Calculated properties

[r2SCAN meta-GGA] Sn2S2TeSe (space group Pmc21) (remark: doubtful: it includes the strain energy of another functional's geometry): E_mix (ref. SnSSe and SnSTe, both Pmc21) = 10.99 meV atom⁻¹
[r2SCAN meta-GGA] Na3Ba3SbBi2 (space group P31m, #157), Lu at the Ba position, on 1 of 9 sublattice sites: cell parameter along the c axis = 5.077 Å, ⟨d⟩ from the doped site to its 15 NNs = 3.857 Å, volumetric strain based on volume per atom = -3.250 %